Calculated properties

Q: What does DD-PBE0 give for K2NaI2Br (No. 71)?
A: The calculated band gap is 6.4 eV.